SrAl2SiO3N2 (P212121): theory against experiment

Density
- calculated, r2SCANh: 3.65 g/cm³
- calculated, r2SCAN: 3.63 g/cm³
- calculated, HSE06: 3.62 g/cm³
- lab: 3.701 g/cm³ (orthorhombic, calculated from lattice parameters)